shorted metal-ferroelectric-metal structure of Pca2_1 ZrO2(001) with O-terminated IrO2(100) as top and bottom electrodes, 8 cation planes thick, rutile IrO2 strained to fit the film, single domain, polarization counted from cubic fluorite, polarity named as it started, at the interface that the polarization points away from / r²SCAN+rVV10 (remark: not checked against measurements; the film didn't stay uniform, so its phase and any polarization are only the starting ones; an electrode reconstructed; an interface reacted; the film reconstructed here) / area-normalised count of contacts from film oxygen to electrode iridium 8.8 per nm² / shortest contact distance between film O and electrode Ir atoms 1.95 Å / average O–Ir contact length (O in the film, Ir in the electrode) 1.99 Å / area-normalised count of contacts from film zirconium to electrode oxygen 11.3 per nm² / shortest contact distance between film Zr and electrode O atoms 1.99 Å / average Zr–O contact length (Zr in the film, O in the electrode) 2.28 Å
T-phase (P4mm) KNbO3 (001) layer between two grounded Ir (001) contacts, 17 cation planes thick, ending in KO, fcc Ir strained to fit the film, abrupt single-domain model, at the interface that the polarization points toward / r²SCAN+rVV10 (remark: not checked against measurements) / area-normalised count of contacts from film oxygen to electrode iridium 6.3 per nm² / shortest contact distance between film O and electrode Ir atoms 2.23 Å / average O–Ir contact length (O in the film, Ir in the electrode) 2.23 Å / area-normalised count of contacts from film potassium to electrode iridium 31.7 per nm² / shortest contact distance between film K and electrode Ir atoms 2.76 Å / average K–Ir contact length (K in the film, Ir in the electrode) 3.56 Å
shorted metal-ferroelectric-metal structure of Pca2_1 Hf0.5Zr0.5O2(001) with O-terminated IrO2(100) as top and bottom electrodes, 8 cation planes thick, ordered alloy, rutile IrO2 strained to fit the film, abrupt single-domain model, polarization counted from cubic fluorite, at the interface that the polarization points away from / r²SCAN+rVV10 (remark: not checked against measurements; the film became distorted at an interface; the film reconstructed here) / area-normalised count of contacts from film oxygen to electrode iridium 7.6 per nm² / shortest contact distance between film O and electrode Ir atoms 1.87 Å / average O–Ir contact length (O in the film, Ir in the electrode) 1.95 Å / area-normalised count of contacts from film zirconium to electrode oxygen 5.0 per nm² / shortest contact distance between film Zr and electrode O atoms 2.13 Å / average Zr–O contact length (Zr in the film, O in the electrode) 2.35 Å
a shorted capacitor of polar (Pca21) Hf0.5Zr0.5O2 (111) between Ir(111) electrodes, 8 cation planes thick, ordered alloy, fcc Ir strained to fit the film, abrupt single-domain model, polarization counted from cubic fluorite, at the interface that the polarization points toward / r²SCAN+rVV10 (remark: not checked against measurements) / area-normalised count of contacts from film oxygen to electrode iridium 6.6 per nm² / shortest contact distance between film O and electrode Ir atoms 2.03 Å / average O–Ir contact length (O in the film, Ir in the electrode) 2.08 Å / area-normalised count of contacts from film zirconium to electrode iridium 15.5 per nm² / shortest contact distance between film Zr and electrode Ir atoms 2.88 Å / average Zr–Ir contact length (Zr in the film, Ir in the electrode) 3.31 Å